{"compound": "Ni_Si defect 2.1 Å beneath the Sc-terminated (010) surface of ScSi", "system": "axes c < a < b", "method": "r²SCAN+rVV10 on rescaled rev-vdW-DF2 geometries", "remark": "the same calculation in rev-vdW-DF2 missed its lab check on pure metals; reference state: run without spin, though it may be magnetic", "seg. energy (ref. like site at depth 5.4 Å, negative favors this site) [eV]": -0.27}
{"compound": "ruthenium (Ru)", "space_group": "Fm-3m", "system": "Ru-site As at the (111) ISF", "method": "r²SCAN (VASP)", "remark": "not checked against measurements; the reference site may not be converged", "E_seg at the site nearest the fault plane, negative for binding [eV]": 0.525, "E_seg at the most stable site near the fault, negative for binding [eV]": -0.031}
{"compound": "CdS", "space_group": "P63mc", "system": "In on Cd's site at the I2 stacking fault on (0001), charge +1", "method": "HSE06 on r²SCAN geometries", "remark": "not checked against measurements", "dopant segregation energy at the site closest to the fault plane, taken from the side of the polar fault with the lower dopant energy, negative values meaning segregation is favored [eV]": 0.044, "dopant segregation energy at the most favorable site near the fault, taken from the side of the polar fault with the lower dopant energy, negative values meaning segregation is favored [eV]": 0.008}
{"compound": "single Ag-for-Si substitution in the terminating Si plane of IrSi(011)", "system": "b < a < c setting", "method": "r²SCAN+rVV10 on rescaled rev-vdW-DF2 geometries", "remark": "the same calculation in rev-vdW-DF2 missed its lab check on pure metals; reference state: a whole plane shifted sideways, so it may depend on the slab's size", "seg. energy (ref. like site at depth 4.5 Å, negative favors this site) [eV]": -1.80}